Calculated properties

Ba₄Cu₃O₇ (I-43m, #217); r²SCAN+U; calculated bandgap energy: 1.12 eV
TeSeO₄ (Ima2, #46); derived from HSE06, and from the study of self-trapping (r²SCAN, with the carrier's self-interaction removed), with any spin-orbit correction; calculated conduction band minimum relative to the small hole polaron level, with any spin-orbit correction to E_g: 2.63 eV
rock-salt MnO (Fm-3m, #225); r²SCAN+rVV10; magnetic moment: 0.00 μB per atom
TaVO4 (P-421m); r²SCAN+rVV10; magnetic moment: 0.00 μB per atom
CaMgAl₂Si₂N₆ (P1, #1), (120) slab; r²SCAN; surface formation energy: 1.96 J/m^2
Mn₂Ni₃Ga (P6₃/mmc, #194); r²SCAN; formation enthalpy: -0.29 eV/atom
CaMgS₂ (R-3m, #166); r²SCAN; formation enthalpy: -2.04 eV/atom
CsCuHfS3 (Cmcm); r²SCAN; magnetic moment: 0.00 μB per atom
Li₈Ga (I4/mmm, #139), (101) slab; r²SCAN; work function: 2.91 eV
V₆RhAl (Pm-3, #200); r²SCAN; B_0: 204 GPa
MgPH (C2, #5); HSE06 with spin-orbit coupling where it matters, averaged at 300 K, over all directions; HSE06 mean hole effective mass m_h*: 0.84 mₑ
Mn5Al4Bi (P4/nmm); r²SCAN; formation enthalpy: -0.20 eV/atom
Fe₂Co (P4/mmm, #123), (111) slab; r²SCAN; surface formation energy: 2.86 J/m^2
CuAl2VN4 (I-42m); r²SCAN+rVV10; mass density: 4.39 g/cm3; cohesive energy: 5.53 eV/atom
La₅Sc (Cmcm, #63); LDA; B_0: 32 GPa
wurtzite-derived BeCN₂; HSE06; calculated E_g (direct): 7.18 eV; mass density: 3.36 g/cm3; decomposition energy ΔE_d (compound minus competing phases): 94 meV per atom
NaGe₁₀MoTe₈Se₄ (P3m1, #156); HSEsol; formation enthalpy: -0.16 eV/atom
BaWS₄ (I4₁/acd, #142); an optimally tuned hybrid with spin-orbit coupling; calculated bandgap energy: 3.45 eV
Zr2SeS (P42/n); r²SCAN; formation enthalpy: -1.32 eV/atom
CaCdF₄ (P-3m1, #164); r²SCAN; magnetic moment: 0.00 μB per atom
CaBi₄Si₃O₁₃ (P6₃, #173), (11-22) slab; r²SCAN (remark: perhaps lowered by a distortion); surface formation energy: 1.03 J/m^2
AgInZrSe2S2 (Imma), neutral Ag vacancy, Ag-rich; r²SCAN; ΔE_f: 0.96 eV
LiMg₂Hf₂TaN₆ (Fddd, #70); PBEsol; magnetic moment: 0.00 μB per atom
Ca₃CdO₄ (C2/m, #12), Na-on-Ca substitution (NaCa); the study of a defect (r²SCAN, against HSE06's band edges, with one trapped carrier's self-interaction removed); defect formation energy E_f (E_F at midgap, most favorable chemical potentials): -0.50 eV